Simulation summary

Q: What does optB88-vdW//rev-vdW-DF2 give for the reaction CH2OH* → CH2* + OH* on Rh(211) (remark: the same calculation in rev-vdW-DF2 missed its lab check)?
A: The Ea from the adsorbed reactant is 0.79 eV.

Q: What does rev-vdW-DF2 give for SiH2N(CH3)2(a) → SiHN(CH3)2(a) + H(a) on the Mo(111) facet (remark: this method missed its lab check)?
A: The Ea from the adsorbed reactant is 0.25 eV.

Q: What does r²SCAN+rVV10//rev-vdW-DF2 give for CH3CH2CH2CH(a) → CH3CH2CH2C(a) + H(a) on the Ru(0001) facet (remark: the same calculation in rev-vdW-DF2 missed its lab check)?
A: The Ea from the adsorbed reactant is 0.01 eV.